r²SCAN predicts that P$_2$Th in Pnma has a fraction of incident sunlight absorbed by an opaque specimen of 54 %, a daylight transmittance of a 10 nm film of 20 %, a hyperbolic bandwidth of 0.00 eV and an average imaginary part of the interband relative permittivity (800–2500 nm) of 11.

r²SCAN gives YSc2InC in P4/mmm a fraction of incident sunlight absorbed by an opaque specimen of 53 %, a daylight transmittance of a 10 nm film of 21 %, a hyperbolic bandwidth of 0.00 eV and an average imaginary part of the interband relative permittivity (800–2500 nm) of 16.